{"formula": "orthorhombic Al₅N₂As₃", "sg": "Imm2", "xc": "rev-vdW-DF2", "remark": "doubtful: it includes the strain energy of another functional's geometry", "heat of formation [eV atom⁻¹]": -0.7}
{"formula": "tetragonal NaSr₂AsO", "sg": "P4/mmm", "xc": "LDA", "heat of formation [eV atom⁻¹]": -1.7}
{"formula": "Cu2CdSnS2Se2", "sg": "C2", "xc": "HSE06", "heat of formation [eV atom⁻¹]": -0.5}
{"formula": "tetragonal Al₂Si", "sg": "P4/nmm", "xc": "LAK", "heat of formation [eV atom⁻¹]": 0.3}
{"formula": "tetragonal TaW₅Rh₂", "sg": "P4̄m2", "xc": "r2SCAN+SOC", "remark": "doubtful: it includes the strain energy of another functional's geometry", "heat of formation [eV atom⁻¹]": 0.0}
{"formula": "TaZrWMo", "sg": "P4mm", "xc": "r2SCAN+SOC", "heat of formation [eV atom⁻¹]": 0.0}
{"formula": "monoclinic Zn₂PbSeS₃", "sg": "Cm", "xc": "HSE06", "heat of formation [eV atom⁻¹]": -0.5}
{"formula": "monoclinic ordered LaP₀.₂₅As₀.₂₅Sb₀.₅", "sg": "P2/m", "xc": "PET-OMat-S (machine-learned potential)", "heat of formation [eV atom⁻¹]": -1.4}
{"formula": "trigonal LaAgCdAs₂", "sg": "P3m1", "xc": "vdW-DF-cx", "remark": "doubtful: it includes the strain energy of another functional's geometry", "heat of formation [eV atom⁻¹]": -0.7}
{"formula": "tetragonal VSn", "sg": "I4/mmm", "xc": "HSE06", "remark": "doubtful: it includes the strain energy of another functional's geometry", "heat of formation [eV atom⁻¹]": -0.1}
{"formula": "WAgGa2", "sg": "P4/mmm", "xc": "LDA", "heat of formation [eV atom⁻¹]": 0.2}
{"formula": "CaPtH2", "sg": "R-3m", "xc": "PET-MAD-S 1.6 (machine-learned potential)", "heat of formation [eV atom⁻¹]": -0.6}
{"formula": "tetragonal LiBaInBi₂", "sg": "I4̄m2", "xc": "r2SCAN+D3(BJ)", "remark": "doubtful: it includes the strain energy of another functional's geometry", "heat of formation [eV atom⁻¹]": -0.7}
{"formula": "Sc3SnO", "sg": "Pm-3m", "xc": "r²SCAN", "heat of formation [eV atom⁻¹]": -1.6}
{"formula": "orthorhombic Ca₄Bi₆O₁₃", "sg": "Amm2", "xc": "r²SCAN", "heat of formation [eV atom⁻¹]": -2.0}
{"formula": "orthorhombic Ta₂AlW₆Ti₃", "sg": "Imm2", "xc": "r²SCAN", "heat of formation [eV atom⁻¹]": 0.0}
{"formula": "Mo2AuC", "sg": "R-3m", "xc": "WC", "remark": "doubtful: it includes the strain energy of another functional's geometry", "heat of formation [eV atom⁻¹]": 0.0}
{"formula": "trigonal ordered Ga₀.₅Al₁.₅NAs", "sg": "P3m1", "xc": "r²SCAN", "heat of formation [eV atom⁻¹]": -0.5}
{"formula": "Ga4Al2PSb5", "sg": "P3m1", "xc": "LDA", "heat of formation [eV atom⁻¹]": -0.1}
{"formula": "rhombohedral RbCu₄P₃", "sg": "R3̄m", "xc": "MACE-MPA-0 (machine-learned potential)", "heat of formation [eV atom⁻¹]": -0.1}
{"formula": "rhombohedral ZnCd₅Te₆", "sg": "R3", "xc": "MACE-MPA-0+D3(BJ) (machine-learned potential)", "heat of formation [eV atom⁻¹]": -0.4}
{"formula": "cubic LiTiRuP", "sg": "F4̄3m", "xc": "RPA@r2SCAN", "heat of formation [eV atom⁻¹]": -0.7}
{"formula": "rhombohedral KYTe₂", "sg": "R3m", "xc": "PET-OMat-S (machine-learned potential)", "heat of formation [eV atom⁻¹]": -1.4}
{"formula": "Ti2HfC3", "sg": "Immm", "xc": "LDA", "heat of formation [eV atom⁻¹]": -0.9}